Q: What does r2SCAN's bands with HSE06's correction to the gap (with spin-orbit coupling) give for AuGaTeS in Cc (temperature: 600, carriers: electrons, doping: 19)?
A: The calculated energy gap including spin-orbit interaction is 1.95 eV.

Task: estimate the r²SCAN result for the (112) surface of Co2B in I4/mcm.
Answer: work function Φ 4.5 eV